compound & system & theory & remark & result \\
\hline
initially clean Nb(110) after adsorption of 6.5 N atoms per nm² & reaction NH3(g) → N(surface) + 3/2 H2(g), 0.92 nm² supercell & r2SCAN+rVV10 & this method missed its lab check; a rebuilt layer, which a real surface needn't reach & mean reaction energy (from zero up to this coverage) -1.95 eV \\
adsorbate-free Ru(0001) & band of the antisymmetric N-H stretch of NH2 bonded to two Ru (one mode per cell) at the reacting site before the step NH2* → NH* + H* (earlier: NH2 is adsorbed alone), 1.0 nm² surface cell & r2SCAN+rVV10 & such values missed their lab check in r2SCAN+rVV10 & harmonic wavenumber 3492 cm-1; anharmonic wavenumber (Morse estimate) 3324 cm-1; harmonic wavenumber with D in place of H 2574 cm-1 \\
C$_6$H$_6$* → CHCHCHCHCHCH* over the Rh(100) slab & - & harmonic transition-state theory on r2SCAN+rVV10//rev-vdW-DF2 & the same calculation in rev-vdW-DF2 missed its lab check on barriers & log10 of the forward rate constant in s⁻¹ (200 °C) -3.8; log10 of the forward rate constant in s⁻¹ (300 °C) -0.9; log10 of the forward rate constant in s⁻¹ (400 °C) 1.1; log10 of the backward rate constant in s⁻¹ (300 °C) 5.0; log10 of the reaction probability per collision from the gas (300 °C) 0.0 \\
saddle-point configuration for an inward N hop at the W(110) surface & the least strongly bound of 10.5 N/nm² adsorbed atoms (6 per cell), the others staying on the surface, on the path between its preferred site in the top 2.15 Å and its preferred site 2.15 to 4.3 Å below the surface & rev-vdW-DF2 & - & vibrational frequency of N in the fixed host (lower of two modes across the path) 631 cm⁻¹; vibrational frequency of N in the fixed host (higher of two modes across the path) 731 cm⁻¹ \\
Si0.5Ge0.5(100)-(2×1), with one Cl on each dimer atom & etch step (*Si)SiCl3 + H(g) → *Si• + SiHCl3(g) (H• breaking the last Si-Si back bond; once the site has reacted with 2 Cl2), at a site where one Si atom starts bonded to Cl at 2.05, Cl at 2.06, Cl at 2.06, Si at 2.46 Å, 1.22 nm² cell & RPBE//r2SCAN+rVV10 & r2SCAN+rVV10 missed its lab check on barriers; includes the strain of a crowded layer; one random arrangement of the alloy; semilocal DFT tends to lower or remove radicals' barriers; the saddle covers only part of the step & activation barrier (from the adsorbed state) 0.40 eV; transition-state energy (relative to the separated reactants) 0.47 eV; reverse barrier (from the adsorbed products) 5.16 eV; overall barrier (largest rise from any state to a later one, desorption included) 0.47 eV \\
SiBr$_2$I$_2$* on Si-terminated Mo$_5$Si$_3$(110) & - & detailed balance with unit sticking on RPBE//rev-vdW-DF2 & the same calculation in rev-vdW-DF2 missed its lab check on binding energies & log10 of the desorption rate constant in s⁻¹ (200 °C) 12.0; log10 of the desorption rate constant in s⁻¹ (300 °C) 12.9; log10 of the desorption rate constant in s⁻¹ (400 °C) 13.6 \\
elemental silicon-I & gallium–gold defect pair (GaSi–AuSi), charge 0, spin 1, about C3v symmetry, nucleus: Si with 3 Si at 2.34 to 2.37 Å and 1 Ga at 2.39 Å, 4.01 Å from the atom with the most spin, mean of 3 alike & HSE & the ground state is unsure; the isotropic part lacks core polarization & principal ²⁹Si hyperfine value (smallest in size) -4.51 MHz; principal ²⁹Si hyperfine value (middle in size) -4.63 MHz; principal ²⁹Si hyperfine value (largest in size) -10.4 MHz \\
Y-substituted polar orthorhombic Hf$_{0.75}$Zr$_{0.25}$O$_2$ with Y on 12.5% of cation sites and 3.12% of the O sites vacant to compensate it & fully relaxed (zero stress), one Hf$_{21}$Zr$_7$Y$_4$O$_{62}$ SQS realization, single ferroelectric domain, Voigt axes 1 ∥ long lattice vector and 3 ∥ P counted from fluorite & GGA-PBEsol & not checked against measurements & piezoelectric constant d33 -1.1 pm/V; piezoelectric constant d31 2.8 pm/V; piezoelectric constant d32 -3.4 pm/V; piezoelectric constant d15 4.6 pm/V; piezoelectric constant d24 10.3 pm/V; piezoelectric constant d33,f of a clamped film (along c) -1.44 pm/V \\